Compound, Symmetry, Case, Method, Remark, Result
the reaction Al(CH3)3* + MoO2F2* → Al(CH3)3F* + MoO2F* on Mo(110), -, -, rev-vdW-DF2, "this method missed its lab check; only an estimate, as no saddle converged; further bonds break past the saddle", activation energy E_a (reference: reactants adsorbed separately) 0.47 eV
amorphous phase of In-Ga-Zn-O with 3:1:2 cation stoichiometry, -, "O atom (bonded to 2 In and 2 Zn; 2.90 Å from the defect) at interstitial H (charge -1; as a hydroxyl; nearest metals Zn at 2.3 Å, Zn at 2.5 Å, In at 2.6 Å, In at 2.6 Å and In at 2.9 Å)", HSE06 on r²SCAN geometries, "such values missed their lab check; a learned potential made the glass; it may ionize in a larger cell; metals trap two of the electrons, and in HSE06 such forms are almost never as stable as charge +1", electric quadrupole coupling constant C_Q of the O-17 nucleus -2.11 MHz
reaction [Co(H2O)6]²⁺ + C4H4O6²⁻ ⇌ [Co(C4H4O6)(H2O)3] + 3 H2O in aqueous solution, -, "ligand, in any protonation state: L-tartrate", r²SCAN-D4/SMD//B3LYP-D4 with 12 explicit outer waters, the same calculation in ωB97M-V/SMD missed its lab check; the method's mean absolute error on like measurements is 1.9 log units, binding constant expressed as log10 K at 25 °C 7.2
wurtzite AlN, P63mc, "C on N's site, in its lowest form at each charge", DD-r²SCAN, not checked against measurements, "(0/−1) thermodynamic transition level above the valence band edge 2.25 eV; rate of change with pressure of E_T − E_V for the (0/-1) level 4 meV/GPa; pressure dependence of the (0/-1) level depth below E_C, d(E_C − E_T)/dP 40 meV/GPa"
clean TiN(100) surface, -, "reaction [C4H9O3P]H* + Ru(EtCp)(dmpd) → [C4H9O3P]Ru(EtCp)* + Hdmpd (Ru(EtCp)(dmpd) = (2,4-dimethylpentadienyl)(ethylcyclopentadienyl)ruthenium) at a full inhibitor layer of butylphosphonic acid (bound by BuPO3H2 → PC4H10O3* + ½ H2; 5.6 per nm²), less one molecule per cell,, 1.78 nm² supercell, gas pressure 10 Pa", transition-state theory on rev-vdW-DF2//r²SCAN+rVV10, "not checked against measurements; from a constrained structure, not a true saddle; the final products' energy is unknown; with estimated vibrations", "log10(r_net / s⁻¹) per site at 150 °C, competing reactions neglected -49.3; log10(r_net / s⁻¹) per site at 250 °C, competing reactions neglected -40.2; log10(r_net / s⁻¹) per site at 350 °C, competing reactions neglected -33.9"
D022 HfGa3, I4/mmm, -, r²SCAN with spin–orbit coupling, not checked against measurements, electron-phonon coupling strength λ 0.298; λ_tr along the a axis 0.320; transport electron-phonon coupling strength λ_tr for current along c 0.292; ω_log 14.3 meV
O dangling bond (backed by one Si) near the interface of SiO2 on Si0.75Ge0.25(001) strained to Si, -, "5.3 Å into the amorphous SiO2 from interface 1, total charge 0, reaction: O-H + H′2 → O-H′ + HH′", r²SCAN+rVV10 + transition-state theory with a kT/h prefactor, one path at one site in one model; the products have a lower arrangement; the same calculation in HSE06 missed its lab check, "log10 k_−1 (k_−1 in s⁻¹, reverse step, ZPE-corrected) at 125 °C -22.1; log10 k_−1 (k_−1 in s⁻¹, reverse step, ZPE-corrected) at 400 °C -7.6"
"free-standing α-Ga2O3(0001) slab (corundum, R-3c) with 8 cation layers", -, "Miller indices referred to a 5.0 × 5.0 × 13.4 Å cell, clean surface", LDA on r²SCAN+rVV10 geometries, not checked against measurements, surface energy γ (mean of both faces) 1.29 J/m^2; energy relative to the bulk β (C2/m) phase 211.1 meV per cation; energy of the crystal that it was cut from relative to the bulk β (C2/m) phase -6.1 meV per cation; absolute vacuum-level difference between the two surfaces 0.00 eV
amorphous SiO2 with 4.1 OH per nm², -, "reaction O-H* + Ru(EtCp)2 → O-Ru(EtCp)* + EtCpH (Ru(EtCp)2 = bis(ethylcyclopentadienyl)ruthenium) at a full inhibitor layer of CF3COOH (bound by CF3COOH + OH* → C2O2F3* + H2O; 3.4 per nm²), 1.45 nm² cell", HSE06-D3(BJ)//r²SCAN+rVV10, "not checked against measurements; a higher saddle may lie on the way; from a constrained structure, not a true saddle; one patch of a glass that a learned potential made; the slab has a lower form", E_TS − E(separated reactants) 3.37 eV
pseudomorphic Rh on Ta(100), -, -, RPBE, the same calculation in r2SCAN+rVV10 missed its lab check on wetting, "energy per atom to add ML 1, referenced to strain-free bulk metal (negative if wetting) -1.56 eV; formation energy per atom of monolayer 2 relative to the unstrained bulk metal 0.60 eV; formation energy per atom of monolayer 3 relative to the unstrained bulk metal 0.15 eV; first-monolayer wetting energy per unit area relative to the bulk metal (negative = wetting) -2.24 J/m^2; binding energy per atom of the first monolayer relative to free atoms (positive = bound) 6.54 eV; E_buried − E_overlayer per film atom, for the first monolayer under the top substrate layer 1.10 eV"
reaction Al(C2H5)2(Cp)* → Al(C2H5)2* + (Cp)* on Al/Ni-terminated NiAl(110), -, -, harmonic transition-state theory on r²SCAN+rVV10//rev-vdW-DF2, the same calculation in rev-vdW-DF2 missed its lab check on barriers; no saddle was found on the path, "log₁₀ of the forward rate constant k_f (s⁻¹) at 200 °C 11.0; log₁₀ of the forward rate constant k_f (s⁻¹) at 300 °C 11.5; log₁₀ of the forward rate constant k_f (s⁻¹) at 400 °C 11.9; lg(k_rev/s⁻¹) at 300 °C, site-normalised, unit coverages 8.0; log10 of the reactive sticking coefficient at 300 °C 0.0"
isolated neutral Al–Tl atom pair, -, "lowest electronic state found, head-on collision, vs. center-of-mass energy", scalar-relativistic ωB97M-V, not checked against measurements, closest-approach distance at 300 eV 0.821 angstrom; closest-approach distance at 1000 eV 0.575 angstrom; closest-approach distance at 3000 eV 0.3997 angstrom